DFT results

## ordered SnS<sub>1.5</sub>Se<sub>0.5</sub> in No. 46, neutral sulfur monovacancy (V<sub>S</sub>) (site 2 of 2), 24-site supercell
PBE results
mean outward shift of the defect site's first shell of neighbours: 0.120 Å
largest shift of a host atom: 0.437 Å

## TiMo<sub>3</sub>N<sub>4</sub> in No. 187, neutral nitrogen monovacancy (V<sub>N</sub>) (next to 3 Mo and 3 Ti), 32-site supercell
PBE results
mean outward shift of the defect site's first shell of neighbours: 0.059 Å
largest shift of a host atom: 0.069 Å

## ordered RuGe<sub>0.25</sub>Si<sub>0.75</sub> in No. 146, neutral germanium antisite on the ruthenium site (Ge<sub>Ru</sub>) (next to 1 Ge, 6 Ru and 6 Si), 32-site supercell
PBEsol results
mean outward shift of the defect site's first shell of neighbours: 0.025 Å
largest shift of a host atom: 0.234 Å

## RhCu<sub>3</sub>Al<sub>8</sub> in No. 5, neutral aluminum monovacancy (V<sub>Al</sub>) (site 4 of 4), 36-site supercell
PBE results
mean outward shift of the defect site's first shell of neighbours: -0.023 Å
largest shift of a host atom: 0.261 Å

## hP12-WB2 in P63/mmc, neutral B vacancy (site 1 of 3), 48-atom cell
PBEsol results
mean outward shift of the defect site's first shell of neighbours: 0.000 Å
largest shift of a host atom: 0.064 Å

## ordered MoS<sub>0.25</sub>Se<sub>1.75</sub> in No. 156, neutral molybdenum monovacancy (V<sub>Mo</sub>) (site 2 of 4), 36-site supercell
r²SCAN+D3(BJ) results
mean outward shift of the defect site's first shell of neighbours: 0.003 Å
largest shift of a host atom: 0.024 Å

## ordered MgS<sub>0.875</sub>Se<sub>0.125</sub> in No. 156, neutral sulfur monovacancy (V<sub>S</sub>) (site 1 of 7), 48-site supercell
PBEsol results
mean outward shift of the defect site's first shell of neighbours: -0.227 Å
largest shift of a host atom: 0.317 Å

## CuMnSb in No. 119, neutral copper antisite on the antimony site (Cu<sub>Sb</sub>), 24-site supercell
PBEsol results
mean outward shift of the defect site's first shell of neighbours: -0.051 Å
largest shift of a host atom: 0.114 Å

## Ga3AsSb2 in Cm, neutral Sb-on-As antisite, 30-atom cell
PBE results
mean outward shift of the defect site's first shell of neighbours: 0.138 Å
largest shift of a host atom: 0.145 Å

## ordered In<sub>0.75</sub>Ga<sub>0.25</sub>P in No. 8, neutral gallium antisite on the phosphorus site (Ga<sub>P</sub>) (site 2 of 4), 32-site supercell
PBE results
mean outward shift of the defect site's first shell of neighbours: 0.070 Å
largest shift of a host atom: 0.122 Å

## ordered AlSb<sub>0.75</sub>As<sub>0.25</sub> in No. 215, neutral antimony antisite on the aluminum site (Sb<sub>Al</sub>), 32-site supercell
PBE results
mean outward shift of the defect site's first shell of neighbours: 0.264 Å
largest shift of a host atom: 0.440 Å

## LiGaS2 in R3m, neutral Li vacancy, 28-atom cell
PBE results
mean outward shift of the defect site's first shell of neighbours: -0.155 Å
largest shift of a host atom: 0.216 Å

## YSc<sub>4</sub>N<sub>5</sub> in No. 71, neutral nitrogen monovacancy (V<sub>N</sub>) (site 3 of 3), 30-site supercell
PBE results
mean outward shift of the defect site's first shell of neighbours: 0.105 Å
largest shift of a host atom: 0.116 Å

## CaCN<sub>2</sub> in No. 12, neutral carbon monovacancy (V<sub>C</sub>), 32-atom simulation cell, -0.5% equibiaxial strain parallel to (0001)
PBEsol results
mean outward shift of the defect site's first shell of neighbours: -0.597 Å
largest shift of a host atom: 0.597 Å

## Ba<sub>2</sub>PCl in No. 166, neutral chlorine antisite on the phosphorus site (Cl<sub>P</sub>), 28-site supercell
LDA results
mean outward shift of the defect site's first shell of neighbours: 0.114 Å
largest shift of a host atom: 0.114 Å

## WN in No. 186, neutral tungsten monovacancy (V<sub>W</sub>), 36-site supercell
PBE results
mean outward shift of the defect site's first shell of neighbours: 0.067 Å
largest shift of a host atom: 0.267 Å

## Zn<sub>2</sub>GaAl<sub>3</sub>O<sub>8</sub> in No. 1, neutral oxygen monovacancy (V<sub>O</sub>) (site 7 of 8), 28-site supercell
PBEsol results
mean outward shift of the defect site's first shell of neighbours: -0.134 Å
largest shift of a host atom: 0.221 Å

## Li<sub>2</sub>TaNbO<sub>6</sub> in No. 146, neutral niobium monovacancy (V<sub>Nb</sub>), 40-site supercell
PBE results
mean outward shift of the defect site's first shell of neighbours: 0.280 Å
largest shift of a host atom: 0.808 Å

## Mg<sub>2</sub>ZnO<sub>3</sub> in No. 12, neutral oxygen monovacancy (V<sub>O</sub>) (next to 6 Mg), biaxial ε<sub>∥</sub> = -1% in (11-20) ({110} in cubic indices), 24 atoms/cell
PBEsol results
mean outward shift of the defect site's first shell of neighbours: 0.012 Å
largest shift of a host atom: 0.015 Å

## LiBa<sub>3</sub>Ru<sub>2</sub>O<sub>9</sub> in No. 194, neutral oxygen monovacancy (V<sub>O</sub>) (6-fold site), 30-site supercell
PBE results
remark: not the ground state
mean outward shift of the defect site's first shell of neighbours: 0.037 Å
largest shift of a host atom: 0.307 Å

## SnGeSi<sub>4</sub>N<sub>8</sub> in No. 6, neutral silicon monovacancy (V<sub>Si</sub>) (site 4 of 4), 28-site supercell
PBE results
mean outward shift of the defect site's first shell of neighbours: 0.014 Å
largest shift of a host atom: 0.299 Å

## Cs<sub>4</sub>PCl in No. 26, neutral chlorine antisite on the phosphorus site (Cl<sub>P</sub>), 24-site supercell
PBE results
mean outward shift of the defect site's first shell of neighbours: 0.107 Å
largest shift of a host atom: 0.801 Å

## Mg<sub>2</sub>SnSiN<sub>4</sub> in No. 82, neutral tin antisite on the silicon site (Sn<sub>Si</sub>), 40-site supercell
PBE results
mean outward shift of the defect site's first shell of neighbours: 0.275 Å
largest shift of a host atom: 0.278 Å

## SrCaTi<sub>2</sub>O<sub>6</sub> in No. 121, neutral titanium antisite on the strontium site (Ti<sub>Sr</sub>), 40-site supercell
PBEsol results
mean outward shift of the defect site's first shell of neighbours: -0.094 Å
largest shift of a host atom: 0.441 Å